Calculated properties

crystal & symmetry & theory & result \\
\hline
C21H14F2OS & P21 & r2SCAN+rVV10 shifted to the HSE06 gap & refractive index in the long-wavelength limit 1.90; electronic part of the relative permittivity (ε_el) 3.60; index of refraction n for 589 nm light 2.00; long-wavelength Δn 0.565; double refraction for 589 nm light 0.720; constringence 11 \\
ThLiCsBr6 & P-31c & r2SCAN+rVV10 & minimum lithium–bromine bond distance d_min 2.75 angstrom; minimum thorium–bromine bond distance d_min 2.84 angstrom; minimum cesium–bromine bond distance d_min 3.57 angstrom \\
Bi2TeS5 & Cmcm & r2SCAN+rVV10 & effective hole mass for density of states calculations 1.8 m_0; N_v at 300 K 6.2e+19 per cm³; E(VB) − E(VB−1) 0.00 eV \\
Y8P3NS3 & R-3m & r²SCAN & shear modulus of elasticity 59.4 GPa; Young modulus 146 GPa; Poisson ratio 0.23; mass density 4.52 g/cm^3; bulk modulus (K) 89.9 GPa; universal elastic anisotropy (A_U) 0.59 \\